[transition-state theory on HSE06-D3(BJ)//r2SCAN+rVV10] OH-terminated amorphous HfO2 (6.7 OH nm⁻²), Hf(NO3)4 adsorbed on a full inhibitor layer of acetic acid (bound by AcOH + OH* → C2H3O2* + H2O; 6.7 per nm²), less one molecule per cell,, in-plane cell area 1.19 nm² (remark: not checked against measurements; one patch of a glass that a learned potential made; with estimated vibrations): Arrhenius E_des for intact molecular desorption at 250 °C = 1.44 eV, log10 of the first-order rate constant for molecular desorption in s⁻¹ at 150 °C = 3.5, log10 of the first-order rate constant for molecular desorption in s⁻¹ at 250 °C = 6.8, log10 of the first-order rate constant for molecular desorption in s⁻¹ at 350 °C = 9.0
[transition-state theory on optB88-vdW//r2SCAN+rVV10] W (110), bare, tetrakis(dimethylamido)zirconium adsorbed on a full inhibitor layer of aniline (bound by aniline → C6H6N* + ½ H2; 2.7 per nm²), in-plane cell area 1.48 nm² (remark: not checked against measurements; with estimated vibrations): Arrhenius E_des for intact molecular desorption at 250 °C = 1.05 eV, log10 of the first-order rate constant for molecular desorption in s⁻¹ at 150 °C = 6.4, log10 of the first-order rate constant for molecular desorption in s⁻¹ at 250 °C = 8.8, log10 of the first-order rate constant for molecular desorption in s⁻¹ at 350 °C = 10.5
[transition-state theory on r2SCAN+rVV10] bare Ru(0001), H2O adsorbed on a full inhibitor layer of chlorotrimethylsilane (bound by SiMe3Cl → SiC3H8Cl* + ½ H2; 2.5 per nm²), 1.57 nm² cell (remark: this method missed its lab check on layers' densities and losses; includes a rearrangement of the surface; some of the layer's molecules broke further as it was packed): Arrhenius E_des for intact molecular desorption at 250 °C = 0.49 eV, log10 of the attempt frequency for molecular desorption in s⁻¹ at 250 °C = 16.3, log10 of the first-order rate constant for molecular desorption in s⁻¹ at 150 °C = 10.4, log10 of the first-order rate constant for molecular desorption in s⁻¹ at 250 °C = 11.5, log10 of the first-order rate constant for molecular desorption in s⁻¹ at 350 °C = 12.3, log10 of the first-order rate constant for molecular desorption in s⁻¹ at 450 °C = 12.8
[transition-state theory on optB88-vdW//r2SCAN+rVV10] OH-terminated amorphous SiO2 (4.1 OH nm⁻²), bis(cyclopentadienyl)nickel adsorbed on a full inhibitor layer of (dimethylamino)trimethylsilane (bound by SiMe3(NMe2) + H* → SiC3H9* + C2H7N; 2.8 per nm²), in-plane cell area 1.45 nm² (remark: not checked against measurements; one patch of a glass that a learned potential made; the slab has a lower form; with estimated vibrations): Arrhenius E_des for intact molecular desorption at 250 °C = 0.63 eV, log10 of the first-order rate constant for molecular desorption in s⁻¹ at 150 °C = 8.6, log10 of the first-order rate constant for molecular desorption in s⁻¹ at 250 °C = 10.1, log10 of the first-order rate constant for molecular desorption in s⁻¹ at 350 °C = 11.1
[transition-state theory on r2SCAN+rVV10] bare TiN(100), MoO2Cl2 adsorbed on a full inhibitor layer of octylphosphonic acid (bound by OctPO3H2 → PC8H18O3* + ½ H2; 5.0 per nm²), less one molecule per cell,, 1.78 nm² cell (remark: not checked against measurements; its electronic state is in doubt; with estimated vibrations): Arrhenius E_des for intact molecular desorption at 400 °C = 0.69 eV, log10 of the attempt frequency for molecular desorption in s⁻¹ at 400 °C = 16.4, log10 of the first-order rate constant for molecular desorption in s⁻¹ at 250 °C = 9.7, log10 of the first-order rate constant for molecular desorption in s⁻¹ at 400 °C = 11.2, log10 of the first-order rate constant for molecular desorption in s⁻¹ at 550 °C = 12.2